Calculated properties

formula	system	method	remark	charge state stable throughout the band gap of GaAs [e]
F at a regular As–As bond near the interface of Al2O3 on GaAs(001) with an As-terminated surface	at a depth of 1.0 Å in GaAs, measured from interface 1 between its upper As-terminated (001) face and Al2O3	TASK	one site in one model; shallow levels aren't counted; the passivant doesn't stay bonded at the defect; the defect moves or rebonds away from this site; includes a wider rearrangement of the stack	-1